According to HSE, interstitial Ir in monoclinic HfO2 (P21/c) (charge +2, spin 1/2, about Ci symmetry, nucleus: Ir with 4 O at 2.01 to 2.03 Å and 2 Hf at 2.58 Å, part of the defect and with the most spin) (remark: transition-metal guests' couplings missed their lab check; much of the isotropic part may be the PAW potential's error; the PAW potential made test molecules' isotropic parts too large; the orbital term is left out, and may be large; the isotropic part lacks core polarization; in a test radical the isotropic part was over 25% off the all-electron value) has an iridium-193 hyperfine tensor eigenvalue closest to zero of 283 MHz, an intermediate-magnitude principal component of the Ir-193 HFC tensor of 300 MHz and a ¹⁹³Ir A-tensor principal component of greatest magnitude of 332 MHz.
According to HSE, the Ir interstitial in α-quartz O<sub>2</sub>Si (#154) (charge +2, spin 1/2, about C1 symmetry, nucleus: Ir with 5 O at 2.01 to 2.47 Å, part of the defect and with the most spin) (remark: transition-metal guests' couplings missed their lab check; much of the isotropic part may be the PAW potential's error; the PAW potential made test molecules' isotropic parts too large; the orbital term is left out, and may be large; the isotropic part lacks core polarization; in a test radical the isotropic part was over 25% off the all-electron value) has an iridium-193 hyperfine tensor eigenvalue closest to zero of 172 MHz, an intermediate-magnitude principal component of the Ir-193 HFC tensor of 179 MHz and a ¹⁹³Ir A-tensor principal component of greatest magnitude of 225 MHz.